[r2SCAN+rVV10] Na2CuP (Cmcm): acceptor ionisation energy in the hydrogen-like model = 58.6 meV, acceptor Bohr radius = 9.0 Å, hydrogenic donor ionization energy E_D = 30.5 meV, effective donor Bohr radius a_D = 16.9 Å, static dielectric constant for point-charge screening = 13.7
[DFT (r2SCAN)] N5Ta3 (Cmcm): acceptor ionisation energy in the hydrogen-like model = 5.5 meV, acceptor Bohr radius = 32.1 Å, hydrogenic donor ionization energy E_D = 6.0 meV, effective donor Bohr radius a_D = 27.3 Å, static dielectric constant for point-charge screening = 41.7
[r2SCAN+rVV10] S2Sb2Te (Pnma): acceptor ionisation energy in the hydrogen-like model = 2.2 meV, acceptor Bohr radius = 38.2 Å, hydrogenic donor ionization energy E_D = 1.4 meV, effective donor Bohr radius a_D = 66.5 Å, static dielectric constant for point-charge screening = 91.8
[r2SCAN+rVV10] CaGe3S4 (Pm): acceptor ionisation energy in the hydrogen-like model = 10.0 meV, acceptor Bohr radius = 24.0 Å, hydrogenic donor ionization energy E_D = 6.0 meV, effective donor Bohr radius a_D = 38.4 Å, static dielectric constant for point-charge screening = 29.6